With r2SCAN meta-GGA, we obtain for wurtzite boron phosphide (P6$_{3}$mc) a magnetic moment per atom of 0.00 μ_B/atom.
Calculations on hexagonal TmMgGa (P$\bar{6}$2m) with r2SCAN meta-GGA (remark: 4f moments left out) yield a magnetic moment per atom of 0.00 μ_B/atom.